First-principles data

[transition-state theory on rev-vdW-DF2//r2SCAN+rVV10] β-Si3N4(0001) with 6.0 NH2 and 6.0 NH per nm², reaction N-Hf(C5H5)(NMe2)2* + N2H4 → N-Hf(C5H5)(NMe2)(NHNH2)* + HNMe2 (co-reactant's ligand exchange; following N-H* + HfCp(NMe2)3 → N-Hf(C5H5)(NMe2)2* + HNMe2; the grafted Hf is bonded to one NH of the surface), 1.50 nm² cell (remark: r2SCAN+rVV10 missed its lab check on barriers): log10 of the rate of crossing the barrier in s⁻¹ (from the gas at 1 Torr, per free site, 100 °C) = -3.7, log10 of the rate of crossing the barrier in s⁻¹ (from the gas at 1 Torr, per free site, 200 °C) = -2.5, log10 of the rate of crossing the barrier in s⁻¹ (from the gas at 1 Torr, per free site, 300 °C) = -1.7, log10 of the rate of crossing the barrier in s⁻¹ (from the gas at 1 Torr, per free site, 400 °C) = -1.1, log10 of the rate constant of crossing the barrier in s⁻¹ (from the adsorbed state, 100 °C) = 1.7, log10 of the rate constant of crossing the barrier in s⁻¹ (from the adsorbed state, 200 °C) = 3.9
[transition-state theory on rev-vdW-DF2//r2SCAN+rVV10 (no better than guessing on published processes)] bare ruthenium(0001) versus amorphous SiO2, OH coverage 4.1 nm⁻², initial uptake of tricarbonyl(trimethylenemethane)ruthenium after the inhibitor C6H6 (100 Pa; a layer with a one-molecule gap in each cell wherever it stays), precursor pressure of 10 Pa (remark: this method missed its lab check on sticking probabilities; first steps on ideal surfaces, not a film's selectivity; one patch of a glass that a learned potential made; the reference surface relaxed to a lower form; the slab has a lower form; this approach missed its lab check on selectivity; uptake on Ru(0001) may be too high): log10 of the uptake rate on Ru(0001) over that on SiO2 (150 °C) = 8.7
[DFT-LDA] polar orthorhombic Hf0.25Zr0.75O2 (space group 29) with cation-site Y at 12.5% and compensating O vacancies on 3.12% of the O sublattice, fully relaxed Zr21Hf7Y4O62 supercell, one special quasi-random structure (remark: a more distorted form of the stress-free polar phase is lower): mean static permittivity (at fixed strain) = 26.2, static permittivity along the long axis a (at fixed strain) = 21.7, static permittivity along b (at fixed strain) = 24.9, static permittivity along the polar axis c (at fixed strain) = 32.1
[harmonic transition-state theory on RPBE//rev-vdW-DF2] SiF2I2* ⟶ SiFI2* + F* at the Si-terminated (011) facet of IrSi (lattice constants b < a < c) (remark: only an estimate, as no saddle converged): log10 of the backward rate constant in s⁻¹ (300 °C, per site at unit coverages) = -6.1, log10 of the reaction probability per collision from the gas (300 °C) = -12.7
[r²SCAN] Hf-substituted GaN in the zinc blende structure, 6.25% of cation sites, charge-balanced by empty cation sites (2.08% of cation sites), fully relaxed Ga44Hf3N48 supercell, one special quasi-random structure (remark: not checked against measurements): lattice constant a = 4.529 Å
[r2SCAN+rVV10] wurtzite AlN with La on 16.7% of the cation sites, stress-free, one quasi-random Al40La8N48 cell, single domain (remark: not checked against measurements): piezoelectric constant e33 = 1.17 C/m², piezoelectric constant e31 = -0.59 C/m², piezoelectric constant e15 = -0.57 C/m², piezoelectric constant e31,f of a clamped film = -0.98 C/m²
[r2SCAN molecular dynamics] cubic Ge (space group Fd-3m), lattice Ge atom given an initial recoil energy, 4 Ge nearest neighbours, 144-atom supercell at 0 K, initial velocity ~3° from [100] and 52° from the vector to one of those neighbours, aimed to miss the Ge atom 1.5 Å ahead by 1.9 Å (remark: not checked against measurements): threshold displacement energy (for any lasting damage) = 16.4 eV, threshold displacement energy (for a Frenkel pair, not necessarily of the struck atom) = 16.4 eV
[r2SCAN+rVV10] zinc blende AlN with Ca on 12.5% of the cation sites and Ti on 12.5% of the cation sites, stress-free, one quasi-random Al36Ca6Ti6N48 cell: volume per cation site = 22.74 Å³
[r²SCAN] amorphous In-Ga oxide (In:Ga = 3:1), In atom (bonded to 5 O and 1 H; to 5 O without the defect; 2.07 Å from the defect) at interstitial H (charge -1; as H on metal; nearest metals In at 1.8 Å, In at 2.1 Å, In at 3.1 Å, In at 3.5 Å and In at 3.7 Å) (remark: not checked against measurements; a learned potential made the glass; usually not the lowest form at this charge; without the cell's charged background, about 0.2 eV higher per unit of positive charge; with the core hole its sign may differ): initial-state In 1s binding-energy shift (relative to its element's mean in the defect-free film) = -0.54 eV, initial-state In 1s binding-energy shift (relative to the same atom without the defect) = -0.24 eV
[RPBE//rev-vdW-DF2] *SiH4 + *Cl → *SiH3 + *HCl on the mixed Si/Ti-terminated Ti5Si3(0001) surface (remark: not checked against measurements; its magnetic state may differ from rev-vdW-DF2's; the program warned about an electronic state): reaction energy (each species adsorbed separately) = 2.35 eV
[r²SCAN] amorphous In-Ga oxide (In:Ga = 2:1), In atom (bonded to 6 O; 3.09 Å from the defect) at an O vacancy holding two H (charge +2; as one H on metal and a hydroxyl; the missing O was bonded to 4 In; nearest metals In at 2.1 Å, In at 2.2 Å, In at 2.3 Å, In at 2.6 Å and In at 3.6 Å) (remark: not checked against measurements; a learned potential made the glass; without the cell's charged background, about 0.2 eV higher per unit of positive charge; with the core hole its sign may differ): initial-state In 1s binding-energy shift (relative to its element's mean in the defect-free film) = 0.11 eV, initial-state In 1s binding-energy shift (relative to the same atom without the defect) = 0.09 eV
[ωB97M-V/SMD//B3LYP-D4] first intermediate in the aqueous cleavage of the Al-N bond of Al(OH)2(H2O)-NHAl(OH)2(H2O) (a cluster model of AlN) by HF2⁻ with NH4⁺, 3 further explicit waters, etchant at 1 mol/L, its parts already together, a path on which the metal first binds the new group; at this point: with the bond whole and a new group other than water on the metal: Al-N Wiberg bond order (bond to the leaving group) = 0.45, intrinsic atomic orbital charge on the central Al = 1.52 e, intrinsic atomic orbital charge on the leaving N = -1.05 e, Al-F Wiberg bond order (new bond) = 0.43
[DD-PBE0 on HSE06 geometries] beta-Ga2O3, fluorine incorporated on the oxygen sublattice paired with a gallium vacancy (F_{O}–V_{Ga}), charge -1, spin 1/2, on the Ga site with 4 O at a mean 1.84 Å and the O site with 3 Ga at a mean 1.91 Å, about Cs symmetry, nucleus: Ga with 4 O at 1.82 to 1.86 Å, 4.28 Å from the atom with the most spin (remark: the isotropic part lacks core polarization): isotropic ⁶⁹Ga hyperfine coupling a = -3.80 MHz, axial ⁶⁹Ga hyperfine coupling b (A∥ = a + 2b) = 0.40 MHz
[PBE0-D3(BJ)] gas-phase reaction Hf(NMe2)3(NEtMe) → HfH(NMe2)3 + MeN=CHMe (remark: not checked against measurements): reaction enthalpy at 298 K = 178.8 kJ/mol, reaction entropy at 298 K and 1 bar = 172 J/(mol K)
[ωB97M-V/C-PCM//B3LYP-D4] H2O2 + Si(OH)3(OSiF(OH)2) → SiF(OH)2(OOH) + Si(OH)4 (in water), undissociated species, c = 1 mol/L, pure H2O as implicit solvent only (remark: checked against only a few measurements): Gibbs energy of reaction at 25 °C = 32.4 kJ/mol
[HSE06-D3//r2SCAN+rVV10] SiH2Cl2/a-InGaZnO4 with 6.9 surface OH groups per nm², intact molecule, surface coverage 0.86 nm^-2 (remark: not checked against measurements; one small patch, and a learned potential made the glass; the surface is metastable, as it has a lower form; at best metastable, as a reacted form is lower in r2SCAN+rVV10): adsorption energy (negative if bound) = -1.15 eV